First-principles data

[PBE] V₁₃Fe₈Al₉ (space group R3m): a-axis lattice constant = 8.209 Å, c-axis lattice parameter = 20.07 Å